First-principles data

- La2Zn4AlSi3 (P-4m2, No. 115): DFT (r2SCAN) 5d-projected local density of states at the Fermi level per eV per lanthanum atom 0.52, 4f-projected local density of states at the Fermi level per eV per lanthanum atom 0.12, 3d-projected local density of states at the Fermi level per eV per zinc atom 0.010, 3p-projected local density of states at the Fermi level per eV per aluminum atom 0.26, 3p-projected local density of states at the Fermi level per eV per silicon atom 0.14
- BaZnOSe (P63mc): hybrid DFT (HSE06) calculated direct gap Eg^dir 3.07 eV, bandgap calculated with spin–orbit coupling (SOC) 2.95 eV, calculated smallest same-k valence-to-conduction gap with SOC 2.95 eV
- C5H5Br3GaN (P2_1/c, No. 14): r2SCAN+rVV10 shifted to the HSE06 gap refractive index (589 nm, 14° from c) 1.69, index of refraction for b-polarized light (589 nm) 1.80, n(589 nm) at 41° from the a axis 1.87
- BaSrAg2Te2F2 (P4mm, No. 99): DFT (r2SCAN) electron band mass 0.29 m₀
- La4AlTe3 (P2/c, No. 13): r2SCAN+rVV10 volume per atom 33.8 Å³ per atom
- Y4AuSe3 (Cmmm): DFT (r2SCAN) N(EF) 0.56 per eV per atom
- C8H6EuNO8 (P-1): r2SCAN+rVV10 shortest H–O bond length 0.98 Å, shortest H–C bond length 1.08 Å, shortest C–O bond length 1.25 Å, shortest N–O bond length 1.32 Å, C–C nearest-neighbor distance 1.37 Å, shortest Eu–O bond length 2.32 Å
- Ba2Rh2In (C2/c, No. 15): DFT (r2SCAN) electron occupation of the 5p subshell per indium atom 2.3, occupied In 5p band centre relative to EF -2.18 eV
- C20H24N2O6 (P-1, No. 2): r2SCAN+rVV10 shifted to the HSE06 gap direct absorption onset at α = 1 μm⁻¹ 3.65 eV, calculated offset of the absorption onset above the band gap 0.06 eV, direct absorption onset at α = 10 μm⁻¹ 3.70 eV, 589 nm absorption coefficient due to k-conserving transitions 0.00 per μm, limiting efficiency of a 0.5-micrometre-thick solar cell based on the direct absorption spectrum 0.7 %
- Ca9Fe2N8 (C2/m, No. 12): DFT (r2SCAN) E_hull 61 meV per atom, cohesive energy 4.38 eV per atom, ρ 2.98 g/cm³
- NaZn4As3 (R-3m, No. 166): DFT (r2SCAN) Bader partial charge averaged over Na sites 0.85 e, Bader partial charge averaged over Zn sites 0.57 e, Bader partial charge averaged over As sites -1.05 e
- NbRh5Pt6 (Immm, No. 71): DFT (r2SCAN) lightness in the CIE L*a*b* color space 88, redness (a*) 0.00, colour coordinate b* 0.00, CIELAB chroma 0.00
- goethite (iron oxyhydroxide): r2SCAN+U energy offset ΔE to the next same-spin valence band 0.07 eV
- Zr2Cu3Al (P63/mmc): DFT (r2SCAN) principal EFG component Vzz at the Zr site 0.39 ×10²¹ V/m², Zr quadrupolar asymmetry parameter ηQ 0.00, magnitude of e²qQ/h at the Zr site 1.65 MHz, frequency of the uppermost Zr NQR line 0.496 MHz, principal EFG component Vzz at the Cu site 0.56 ×10²¹ V/m², Cu quadrupolar asymmetry parameter ηQ 0.46
- RaTe2 (C2/c): DFT (r2SCAN) r2SCAN-calculated gap in the absence of spin-orbit effects 0.61 eV
- Pd2IrSe2 (Ibam, No. 72): DFT (r2SCAN) interband contribution to ε2 at 3 eV 13, interband contribution to ε2 at 5 eV 5.5
- Sr10Fe5WMo4O30 (P-1, No. 2): r2SCAN+U shifted to the HSE06 gap index of refraction for b-polarized light (589 nm) 1.61, n(589 nm) at 38° from the a axis 2.03, refractive index (589 nm, 31° from c) 2.13
- Hf6Zn6N (Fd-3m, No. 227): DFT (r2SCAN) net magnetization 0.10 μB per atom
- SrIn2As (Amm2, No. 38): r2SCAN+rVV10 Bader partial charge averaged over Sr sites 1.39 e, Bader partial charge averaged over In sites 0.00 e, Bader partial charge averaged over As sites -1.38 e
- YNiRh4Ga2 (P4/mmm): DFT (r2SCAN) B0 180 GPa
- ScPuO3 (Pnma, No. 62): DFT (r2SCAN) magnetic moment on the plutonium atom 4.36 μ_B
- Ra3VO5 (I4/mcm, No. 140): r2SCAN+U shifted to the HSE06 gap static refractive index n(0) 1.94, optical permittivity ε_opt 3.77, index of refraction n for 589 nm light 1.98, optical birefringence (λ → ∞) 0.008, birefringence at 589 nm 0.004, direct absorption onset at α = 1 μm⁻¹ 3.56 eV
- CaLaMg10 (Pmmm, No. 47): DFT (r2SCAN) Mg–Mg nearest-neighbor distance 2.98 Å, shortest Ca–Mg bond length 3.48 Å, shortest La–Mg bond length 3.52 Å
- AuOsBr6 (C2/m, No. 12): r2SCAN+rVV10 hole mass mh at 9 degrees from [101] 1.3 m₀, hole effective mass along b 2.5 m₀, hole mass mh at 8 degrees from [10−1] 10 m₀